Simulation summary

1. non-crystalline Ga-Zn oxide of metal composition Ga:Zn = 1:2, Zn atom (with a share of the trapped electrons; neighbours O at 2.02, 2.12 and 2.18 Å; nearest metal Ga at 2.40 Å; 1.76 Å from the defect) at an O vacancy holding one H (charge -1; as H on metal; the missing O was bonded to 2 Ga and 1 Zn; nearest metals Zn at 1.8 Å, Ga at 1.9 Å, Ga at 2.1 Å, Zn at 2.7 Å and Ga at 3.4 Å): LAK on r2SCAN geometries (remark: such values missed their lab check; a learned potential made the glass; metals trap two of the electrons, and in HSE06 such forms are almost never as stable as charge +1) quadrupole coupling C_Q of ⁶⁷Zn -24.4 MHz, field-gradient asymmetry η 0.53
2. amorphous indium gallium zinc oxide with an atomic ratio of In:Ga:Zn = 5:1:6, Zn atom (bonded to 4 O at 1.93 to 2.12 Å), defect-free, quenched sample 6: r2SCAN (remark: such values missed their lab check; a learned potential made the glass) quadrupole coupling C_Q of ⁶⁷Zn 22.9 MHz, field-gradient asymmetry η 0.44